When the (1 1 0) surface plane of Al2Cu2Co (No. 107) (film 8.4 angstroms in thickness) is calculated with MACE-MPA-0 (machine-learned potential), the surface energy σ is 1.39 J/m^2. We ran PET-OMAD-S (machine-learned potential) on the (0 0 1) surface plane of InPd2 (No. 62) (film 16.5 angstroms in thickness) and found that its surface energy σ is 1.38 J/m^2. We ran HSE12s on the (11-20) surface plane of VCrRbCl6 (No. 149) (film 12.4 angstroms in thickness) (remark: doubtful: it includes the strain energy of another functional's geometry) and found that its surface energy σ is 0.35 J/m^2. When the (100) surface of CsAgBiCl6 (C2) (10.7 Å film) is calculated with GGA-PBEsol, the surface energy σ is 0.11 J/m^2. When the (11-20) surface of LaYGa2Al2 (P-3m1) (6.4 Å film) is calculated with HSE06 hybrid DFT (remark: doubtful: it includes the strain energy of another functional's geometry), the surface energy σ is 1.35 J/m^2. We ran optPBE-vdW on the (1 0 0) surface plane of Co5Fe2Ti (No. 139) (film 9.6 angstroms in thickness) (remark: doubtful: it includes the strain energy of another functional's geometry) and found that its surface energy σ is 2.33 J/m^2. We ran vdW-DF-C09 on the (010) surface of BaYCuSe3 (P21/m) (6.1 Å film) (remark: doubtful: it includes the strain energy of another functional's geometry) and found that its surface energy σ is 0.99 J/m^2. We ran HSE06 hybrid DFT on the (11-20) surface of CoPtNiAl (R3m) (4.0 Å film) (remark: doubtful: it includes the strain energy of another functional's geometry) and found that its surface energy σ is 1.54 J/m^2.